low-density a-InGaZnO₄ (ρ = 5.24 g/cm³), In atom (neighbours O at 2.04, 2.09, 2.10 and 2.10 Å; nearest metal Zn at 3.21 Å; 4.87 Å from the defect) at an O vacancy (charge +1; the missing O was bonded to 1 Ga and 2 Zn; nearest metals Ga at 1.9 Å, Zn at 2.3 Å, Zn at 2.3 Å, Zn at 3.1 Å and In at 3.7 Å)
functional: r2SCAN
remark: not checked against measurements; a learned potential made the glass; this method's Ga and In couplings were 30 to 70% too small in two measured radicals; the isotropic part lacks core polarization; this form is never the stable one in HSE06
isotropic hyperfine parameter a for In-115: 53.0 MHz
weakest principal hyperfine coupling to the indium-115 nucleus: 52.2 MHz
¹¹⁵In hyperfine coupling tensor principal component (intermediate in magnitude): 52.5 MHz
strongest principal hyperfine coupling to the indium-115 nucleus: 54.3 MHz